Simulation summary

Calculations on a Ga atom (bonded to 4 O; 2.72 Å from the defect) at an O vacancy (charge +2; the missing O was bonded to 1 In and 2 Zn; nearest metals Zn at 2.0 Å, In at 2.2 Å, Zn at 2.4 Å, Ga at 2.7 Å and Ga at 2.7 Å) in amorphous InGaZnO4 (a-InGaZnO4) with DFT (r2SCAN) (remark: not checked against measurements; a learned potential made the glass; without the cell's charged background, about 0.2 eV higher per unit of positive charge; with the core hole its sign may differ) yield an initial-state Ga 1s core-level shift (CLS) from the mean Ga binding energy in the defect-free film of -0.15 eV and a Ga 1s binding energy shift without final-state effects, relative to the same atom in the absence of the defect of -0.16 eV.

Calculations on a Ga atom (bonded to 4 O; 3.83 Å from the defect) at an O vacancy (charge 0; the missing O was bonded to 3 Ga; nearest metals Ga at 1.5 Å, Ga at 1.6 Å, Ga at 2.4 Å, In at 3.4 Å and Ga at 3.4 Å) in amorphous ternary oxide containing indium and gallium in a mole ratio of 1 to 1 with DFT (r2SCAN) (remark: not checked against measurements; a learned potential made the glass; with the core hole its sign may differ) yield an initial-state Ga 1s core-level shift (CLS) from the mean Ga binding energy in the defect-free film of 0.20 eV and a Ga 1s binding energy shift without final-state effects, relative to the same atom in the absence of the defect of -0.12 eV.

Calculations on a Ga atom (bonded to 4 O; 3.56 Å from the defect) at an O vacancy (charge +2; the missing O was bonded to 2 In, 1 Ga and 1 Zn; nearest metals Zn at 2.2 Å, In at 2.3 Å, In at 2.3 Å, Ga at 2.9 Å and Ga at 3.2 Å) in amorphous phase of In-Ga-Zn-O with 1:3:2 cation stoichiometry with DFT (r2SCAN) (remark: not checked against measurements; a learned potential made the glass; without the cell's charged background, about 0.2 eV higher per unit of positive charge; with the core hole its sign may differ) yield an initial-state Ga 1s core-level shift (CLS) from the mean Ga binding energy in the defect-free film of 0.40 eV and a Ga 1s binding energy shift without final-state effects, relative to the same atom in the absence of the defect of 0.39 eV.

Calculations on a Ga atom (bonded to 4 O; 2.83 Å from the defect) at interstitial H (charge +1; as a hydroxyl; nearest metals Ga at 2.2 Å, Ga at 2.4 Å, Ga at 2.7 Å, Ga at 2.7 Å and Ga at 2.8 Å) in amorphous ternary oxide containing indium and gallium in a mole ratio of 1 to 2 with DFT (r2SCAN) (remark: not checked against measurements; a learned potential made the glass; includes a lasting rearrangement of the glass; without the cell's charged background, about 0.2 eV higher per unit of positive charge; with the core hole its sign may differ) yield an initial-state Ga 1s core-level shift (CLS) from the mean Ga binding energy in the defect-free film of 0.07 eV and a Ga 1s binding energy shift without final-state effects, relative to the same atom in the absence of the defect of -0.06 eV.

Calculations on a Ga atom (bonded to 4 O; 3.90 Å from the defect) at interstitial H (charge -1; as H on metal; nearest metals Ga at 1.6 Å, Ga at 2.3 Å, Ga at 2.4 Å, Ga at 2.8 Å and Ga at 3.0 Å) in amorphous ternary oxide containing indium and gallium in a mole ratio of 1 to 5 with DFT (r2SCAN) (remark: not checked against measurements; a learned potential made the glass; usually not the lowest form at this charge; without the cell's charged background, about 0.2 eV higher per unit of positive charge; with the core hole its sign may differ) yield an initial-state Ga 1s core-level shift (CLS) from the mean Ga binding energy in the defect-free film of 0.03 eV and a Ga 1s binding energy shift without final-state effects, relative to the same atom in the absence of the defect of -0.13 eV.

With DFT (r2SCAN), we obtain for a Ga atom (bonded to 4 O; 3.77 Å from the defect) at an O vacancy (charge +2; the missing O was bonded to 1 In, 1 Ga and 1 Zn; nearest metals Ga at 2.1 Å, Zn at 2.1 Å, In at 2.2 Å, Ga at 3.1 Å and Ga at 3.3 Å) in amorphous In-Ga-Zn oxide (In:Ga:Zn = 3:2:1) (remark: not checked against measurements; a learned potential made the glass; without the cell's charged background, about 0.2 eV higher per unit of positive charge; with the core hole its sign may differ) an initial-state Ga 1s core-level shift (CLS) from the mean Ga binding energy in the defect-free film of 0.24 eV and a Ga 1s binding energy shift without final-state effects, relative to the same atom in the absence of the defect of 0.08 eV.

Calculations on a Ga atom (bonded to 4 O; 2.92 Å from the defect) at an O vacancy (charge +2; the missing O was bonded to 1 In, 1 Ga and 1 Zn; nearest metals Ga at 2.4 Å, Zn at 2.6 Å, In at 2.6 Å, Ga at 2.8 Å and Ga at 2.9 Å) in amorphous In-Ga-Zn oxide (In:Ga:Zn = 1:4:1) with DFT (r2SCAN) (remark: not checked against measurements; a learned potential made the glass; without the cell's charged background, about 0.2 eV higher per unit of positive charge; with the core hole its sign may differ) yield an initial-state Ga 1s core-level shift (CLS) from the mean Ga binding energy in the defect-free film of 0.08 eV and a Ga 1s binding energy shift without final-state effects, relative to the same atom in the absence of the defect of 0.29 eV.

Calculations on a Ga atom (neighbours O at 1.83, 1.84, 1.91 and 1.97 Å; nearest metal Ga at 3.17 Å; 2.04 Å from the defect) at an O vacancy (charge +2; the missing O was bonded to 3 In and 1 Ga; nearest metals Ga at 2.0 Å, In at 2.3 Å, In at 2.7 Å, In at 2.8 Å and In at 3.1 Å) in amorphous In-Ga oxide (In:Ga = 3:1) with DFT (r2SCAN) (remark: not checked against measurements; a learned potential made the glass; without the cell's charged background, about 0.2 eV higher per unit of positive charge; with the core hole its sign may differ) yield an initial-state Ga 1s core-level shift (CLS) from the mean Ga binding energy in the defect-free film of 0.57 eV and a Ga 1s binding energy shift without final-state effects, relative to the same atom in the absence of the defect of 0.54 eV.

Calculations on a Ga atom (bonded to 4 O; 3.61 Å from the defect) at an O vacancy with one H 3.4 Å away (charge +1; as H on metal; the missing O was bonded to 2 Ga and 1 Zn; the metals nearest to the vacant site are Ga at 1.7 Å, Ga at 2.0 Å, Zn at 2.1 Å, Ga at 3.3 Å and Zn at 3.4 Å) in amorphous Ga-Zn oxide (Ga:Zn = 2:1) with DFT (r2SCAN) (remark: not checked against measurements; a learned potential made the glass; without the cell's charged background, about 0.2 eV higher per unit of positive charge; with the core hole its sign may differ) yield an initial-state Ga 1s core-level shift (CLS) from the mean Ga binding energy in the defect-free film of -0.40 eV and a Ga 1s binding energy shift without final-state effects, relative to the same atom in the absence of the defect of -0.36 eV.

Calculations on a Ga atom (with a share of the trapped electrons; neighbours O at 1.89, 2.02, 2.10 and 2.10 Å; nearest metal Ga at 2.54 Å; 1.51 Å from the defect) at an O vacancy holding one H (charge -1; as H on metal; the missing O was bonded to 3 Ga; nearest metals Ga at 1.4 Å, Ga at 1.5 Å, Ga at 2.6 Å, Ga at 2.8 Å and Ga at 3.4 Å) in amorphous Ga2O3 (a-Ga2O3) with DFT (r2SCAN) (remark: not checked against measurements; a learned potential made the glass; the structure isn't a minimum in HSE06; metals trap two of the electrons; without the cell's charged background, about 0.2 eV higher per unit of positive charge; with the core hole its sign may differ) yield an initial-state Ga 1s core-level shift (CLS) from the mean Ga binding energy in the defect-free film of 0.01 eV and a Ga 1s binding energy shift without final-state effects, relative to the same atom in the absence of the defect of -0.07 eV.

With DFT (r2SCAN), we obtain for a Ga atom (bonded to 4 O; 3.57 Å from the defect) at an O vacancy (charge +2; the missing O was bonded to 4 Zn; nearest metals Zn at 2.0 Å, Zn at 2.2 Å, Zn at 2.6 Å, Zn at 2.9 Å and Zn at 3.3 Å) in amorphous Ga-Zn oxide (Ga:Zn = 1:5) (remark: not checked against measurements; a learned potential made the glass; without the cell's charged background, about 0.2 eV higher per unit of positive charge; with the core hole its sign may differ) an initial-state Ga 1s core-level shift (CLS) from the mean Ga binding energy in the defect-free film of 0.07 eV and a Ga 1s binding energy shift without final-state effects, relative to the same atom in the absence of the defect of 0.31 eV.

Calculations on a Ga atom (bonded to 4 O; 3.81 Å from the defect) at an O vacancy (charge +2; the missing O was bonded to 1 Ga and 2 Zn; nearest metals Zn at 2.1 Å, Zn at 2.1 Å, Ga at 2.5 Å, Zn at 2.9 Å and Zn at 3.3 Å) in amorphous ternary oxide containing gallium and zinc in a mole ratio of 1 to 2 with DFT (r2SCAN) (remark: not checked against measurements; a learned potential made the glass; includes a lasting rearrangement of the glass; without the cell's charged background, about 0.2 eV higher per unit of positive charge; with the core hole its sign may differ) yield an initial-state Ga 1s core-level shift (CLS) from the mean Ga binding energy in the defect-free film of 0.03 eV and a Ga 1s binding energy shift without final-state effects, relative to the same atom in the absence of the defect of 0.11 eV.

With DFT (r2SCAN), we obtain for a Ga atom (bonded to 4 O; 3.31 Å from the defect) at an O vacancy holding one H (charge -1; as H on metal; the missing O was bonded to 1 In and 2 Zn; nearest metals Zn at 1.8 Å, In at 1.9 Å, Zn at 1.9 Å, In at 3.1 Å and Ga at 3.5 Å) in amorphous phase of In-Ga-Zn-O with 3:1:2 cation stoichiometry (remark: not checked against measurements; a learned potential made the glass; it may ionize in a larger cell; metals trap two of the electrons, and in HSE06 such forms are almost never as stable as charge +1; without the cell's charged background, about 0.2 eV higher per unit of positive charge; with the core hole its sign may differ) an initial-state Ga 1s core-level shift (CLS) from the mean Ga binding energy in the defect-free film of 0.16 eV and a Ga 1s binding energy shift without final-state effects, relative to the same atom in the absence of the defect of -0.12 eV.

Calculations on a Ga atom (bonded to 5 O; 3.55 Å from the defect) at an O vacancy (charge +2; the missing O was bonded to 3 Ga; nearest metals Ga at 1.8 Å, Ga at 2.0 Å, Ga at 2.4 Å, Ga at 3.2 Å and Ga at 3.2 Å) in amorphous ternary oxide containing gallium and zinc in a mole ratio of 5 to 1 with DFT (r2SCAN) (remark: not checked against measurements; a learned potential made the glass; without the cell's charged background, about 0.2 eV higher per unit of positive charge; with the core hole its sign may differ) yield an initial-state Ga 1s core-level shift (CLS) from the mean Ga binding energy in the defect-free film of 0.11 eV and a Ga 1s binding energy shift without final-state effects, relative to the same atom in the absence of the defect of 0.01 eV.

Calculations on a Ga atom (bonded to 5 O; 3.46 Å from the defect) at an O vacancy holding one H (charge +1; as H on metal; the missing O was bonded to 1 In, 1 Ga and 2 Zn; nearest metals Zn at 1.9 Å, Zn at 2.0 Å, Ga at 2.4 Å, In at 2.4 Å and Zn at 2.9 Å) in amorphous In-Ga-Zn oxide (In:Ga:Zn = 1:3:6) with DFT (r2SCAN) (remark: not checked against measurements; a learned potential made the glass; without the cell's charged background, about 0.2 eV higher per unit of positive charge; with the core hole its sign may differ) yield an initial-state Ga 1s core-level shift (CLS) from the mean Ga binding energy in the defect-free film of 0.07 eV and a Ga 1s binding energy shift without final-state effects, relative to the same atom in the absence of the defect of 0.15 eV.

With DFT (r2SCAN), we obtain for a Ga atom (bonded to 4 O; 3.50 Å from the defect) at an O vacancy (charge 0; the missing O was bonded to 1 Ga and 2 Zn; nearest metals Ga at 1.4 Å, Zn at 1.5 Å, Zn at 1.8 Å, Ga at 3.3 Å and Ga at 3.4 Å) in amorphous ternary oxide containing gallium and zinc in a mole ratio of 1 to 1 (remark: not checked against measurements; a learned potential made the glass; with the core hole its sign may differ) an initial-state Ga 1s core-level shift (CLS) from the mean Ga binding energy in the defect-free film of 0.02 eV and a Ga 1s binding energy shift without final-state effects, relative to the same atom in the absence of the defect of 0.00 eV.